Computed values

HfSiO₄ (I4₁/amd, #141), Mnᵢ migration, path: the lowest for long-range travel along one line, charge +3 / HSE06 (remark: the supercell may bias an open shell's anisotropy; not checked against measurements) / lowest principal component of the activation elastic dipole tensor, transition state minus the orientation average of the ground state (positive if the crystal expands) -2.8 eV / ΔP_2 (ΔP_1 ≤ ΔP_2 ≤ ΔP_3), principal values of the saddle-point elastic dipole minus the orientation-averaged ground-state dipole, positive = expansive 1.3 eV / largest principal value of the saddle-point elastic dipole tensor relative to the orientationally averaged ground-state dipole tensor (positive for lattice expansion) 3.5 eV
c-BN, migration of the Ti_B–V_B pair, path: the lowest for long-range travel, charge -2 / HSE06 (remark: not checked against measurements) / lowest principal component of the activation elastic dipole tensor, transition state minus the orientation average of the ground state (positive if the crystal expands) -20.3 eV / ΔP_2 (ΔP_1 ≤ ΔP_2 ≤ ΔP_3), principal values of the saddle-point elastic dipole minus the orientation-averaged ground-state dipole, positive = expansive 2.9 eV / largest principal value of the saddle-point elastic dipole tensor relative to the orientationally averaged ground-state dipole tensor (positive for lattice expansion) 22.7 eV
alpha-CaF₂, migration of the Al_Ca–V_Ca pair, path: the lowest for long-range travel, charge -1 / HSE06 (remark: a rival form or path lies close; not checked against measurements) / lowest principal component of the activation elastic dipole tensor, transition state minus the orientation average of the ground state (positive if the crystal expands) -5.2 eV / ΔP_2 (ΔP_1 ≤ ΔP_2 ≤ ΔP_3), principal values of the saddle-point elastic dipole minus the orientation-averaged ground-state dipole, positive = expansive 3.6 eV / largest principal value of the saddle-point elastic dipole tensor relative to the orientationally averaged ground-state dipole tensor (positive for lattice expansion) 12.7 eV
zinc-blende InP (F-43m), Sb migration by the interstitial mechanism, path: the lowest for long-range travel, charge +1 / HSE06 (remark: a rival form or path lies close; the same calculation in r2SCAN missed its lab check) / lowest principal component of the activation elastic dipole tensor, transition state minus the orientation average of the ground state (positive if the crystal expands) -7.1 eV / ΔP_2 (ΔP_1 ≤ ΔP_2 ≤ ΔP_3), principal values of the saddle-point elastic dipole minus the orientation-averaged ground-state dipole, positive = expansive -2.3 eV / largest principal value of the saddle-point elastic dipole tensor relative to the orientationally averaged ground-state dipole tensor (positive for lattice expansion) 5.1 eV
Ge, Oᵢ migration, path: the lowest for long-range travel, charge 0 / HSE06 (remark: the same calculation in r2SCAN missed its lab check) / lowest principal component of the activation elastic dipole tensor, transition state minus the orientation average of the ground state (positive if the crystal expands) -9.9 eV / ΔP_2 (ΔP_1 ≤ ΔP_2 ≤ ΔP_3), principal values of the saddle-point elastic dipole minus the orientation-averaged ground-state dipole, positive = expansive 0.5 eV / largest principal value of the saddle-point elastic dipole tensor relative to the orientationally averaged ground-state dipole tensor (positive for lattice expansion) 5.6 eV
ZrSiO4 (I41/amd), W migration by the interstitial mechanism, path: the lowest for long-range travel along one line, charge +2 / HSE06 (remark: a change of spin could lower the barrier; the supercell may bias an open shell's anisotropy; not checked against measurements) / lowest principal component of the activation elastic dipole tensor, transition state minus the orientation average of the ground state (positive if the crystal expands) -3.9 eV / ΔP_2 (ΔP_1 ≤ ΔP_2 ≤ ΔP_3), principal values of the saddle-point elastic dipole minus the orientation-averaged ground-state dipole, positive = expansive 4.2 eV / largest principal value of the saddle-point elastic dipole tensor relative to the orientationally averaged ground-state dipole tensor (positive for lattice expansion) 11.1 eV
alpha-quartz GeO₂ (P3₁21, #152), Ptᵢ migration, path: the lowest for long-range travel along one line, charge +2 / r2SCAN (remark: a rival form or path lies close; not checked against measurements) / lowest principal component of the activation elastic dipole tensor, transition state minus the orientation average of the ground state (positive if the crystal expands) -1.2 eV / ΔP_2 (ΔP_1 ≤ ΔP_2 ≤ ΔP_3), principal values of the saddle-point elastic dipole minus the orientation-averaged ground-state dipole, positive = expansive 3.7 eV / largest principal value of the saddle-point elastic dipole tensor relative to the orientationally averaged ground-state dipole tensor (positive for lattice expansion) 5.1 eV